| Compound | Symmetry | System | Theory | Result | lab value |
|---|---|---|---|---|---|
| HgTaS3 | Cmcm | - | rev-vdW-DF2 | energy of formation -0.66 eV/atom | - |
| anti-Ruddlesden–Popper Ca4As2O | I4/mmm | - | r²SCAN | volume 22.6 Å³/atom | - |
| Sc₆FeSb₂ | P6̄2m, no. 189 | - | GGA-PBE | energy of formation -0.58 eV/atom | - |
| zinc fluoride | I4̄2d, no. 122 | - | r²SCAN | energy of formation -2.39 eV/atom | ZnF2 (P42/mnm): formation enthalpy -764.4 kJ/mol (298 K, fluorine bomb calorimetry) |
| Cs₇Fe₄As₄Br₅ | P4/mmm, no. 123 | double counting: following, kelvin: 600 | PBEsol+DMFT at 600 K, paramagnetic | paramagnet's gap by DMFT 0.0 eV; paramagnet's largest lasting local moment along one axis by DMFT 3.5 μB; largest instantaneous local moment along one axis by DMFT 3.61 μB | - |
| Lu₄AgCu₃O₁₂ | Pm, no. 6 | - | GGA-PBEsol | energy of formation -2.01 eV/atom | - |
| KHg₂ | I4/mmm, no. 139 | spin polarization neglected | r²SCAN | energy of formation -0.25 eV/atom | KHg2 (Imma): formation enthalpy -20 kcal/mol (298 K) |
| manganese(II) perrhenate | C2/m, no. 12 | - | r2SCAN+rVV10 | net moment 0.00 μB/atom | - |
| Li₅Lu₅Mg₂O₁₂ | P4₂/nmc, no. 137 | - | r2SCANh | calculated band gap 5.55 eV | - |
| TaNiSi | Pnma | - | GGA-PBE | energy of formation -0.69 eV/atom | - |
| LuCdSbTe | P3m1, no. 156 | - | HSE | volume 31.8 Å³/atom | - |
| LiTiCl₃ | R32, no. 155 | - | r2SCAN+U+rVV10 | largest atomic moment 1.58 μB; magnetisation 0.23 T; lead of parallel spins over the best other order 1 meV per magnetic atom | - |
| Cs3Rb2Na3Br8 | Pmmm | - | r2SCAN+rVV10 | density 3.67 g/cm³; cohesive energy 3.08 eV/atom | - |
| La₂SnI₂ | P3̄m1, no. 164 | - | HSE | calculated least direct gap 0.73 eV | - |
| CsCoMnO4 | I-4 | - | GGA-PBE | energy of formation -1.46 eV/atom | - |
| Y₂H₅Cl | P3m1, no. 156 | - | r2SCAN+D4 | density 3.83 g/cm³ | - |
| RbCuS₂ | Cmcm, no. 63 | - | r²SCAN | energy of formation -0.68 eV/atom | - |
| Gd₂MgSi₂ | P4/mbm, no. 127 | - | GGA-PBE | calculated band gap 0.00 eV | - |
| C₃O₃N₃Br₃ | Fmm2, no. 42 | - | rev-vdW-DF2 | net moment 0.00 μB/atom | - |
| Al2O3 | C2/m | - | r2SCAN+U | density 3.68 g/cm³ | Al2O3 (phase not stated): density 4 g/cm³ (fibre) |
| Ba₂La₆O₁₁ | R3̄m, no. 166 | - | HSE | calculated band gap 4.08 eV | - |
| Ba₂I₂O₃ | P3̄m1, no. 164 | - | HSE | calculated least direct gap 3.20 eV | - |
| FeOsO₄ | P2₁/c, no. 14 | start: r²SCAN | spin-polarised G₀W₀@r2SCAN | margin from the conduction edge up to the lowest empty d level by G0W0 from r2SCAN 0.00 eV | - |
| CuTaTe2Se | Pnma | - | r2SCAN+D4 | net moment 0.00 μB/atom | - |